DFT results

Compound & Space group & Method & Result \\
\hline
Sr$_3$Ga$_2$P$_4$ & C2/c & DFT-HSE06 & calculated bandgap energy 1.78 eV \\
CaCu$_2$Si & P2$_1$/c & DFT-r2SCAN & V/N 16.6 Å³ per atom \\
Y$_2$PtGa & P2$_1$/m & DFT-r2SCAN & G 27 GPa; E-modulus 72 GPa \\
Zr6As2O & C2/m & DFT-r2SCAN & magnetic moment per atom 0.00 Bohr magnetons per atom \\